Calculated properties

r2SCAN+U gives CaNiMoO6 [P-1] a calculated minimum direct band gap of 1.58 eV. HSE06 hybrid DFT gives CaYMnZrO6 [Cc, #9] a calculated minimum direct band gap of 1.18 eV. HSE06 hybrid DFT predicts that CaMg2I6 [P-31m, #162] has a calculated minimum direct band gap of 4.03 eV and a calculated band gap with SOC of 3.73 eV. HSE06 hybrid DFT gives Ir(OH)3 [P2_12_12_1, #19] a calculated minimum direct band gap of 3.69 eV. HSE06 hybrid DFT gives Zr5P10O28F14 [C2/m, #12] a calculated minimum direct band gap of 6.09 eV. HSE06 hybrid DFT gives Ge2ON2 [C2/c] a calculated minimum direct band gap of 4.11 eV and a calculated band gap with SOC of 3.95 eV. r2SCAN+rVV10 gives ScCrTaO7 [P-3m1, #164] a calculated minimum direct band gap of 2.46 eV. r2SCAN+rVV10 predicts that Au2O3Se3S [P2_1/c, #14] has a calculated minimum direct band gap of 0.81 eV. r2SCAN meta-GGA predicts that CuSc2O4 [I41/amd] has a calculated minimum direct band gap of 0.58 eV. r2SCAN+rVV10 predicts that BeCdSn2As4 [I-42m] has a calculated minimum direct band gap of 0.33 eV. HSE06 hybrid DFT predicts that Ge3ReO8 [Pmn2_1, #31] has a calculated minimum direct band gap of 1.67 eV, a crystallographic density Dx of 7.57 g/cc and an E_compound − E_competing phases of 39 meV per atom. HSE06 hybrid DFT predicts that α-CF4 [C2/c] has a calculated minimum direct band gap of 11.86 eV.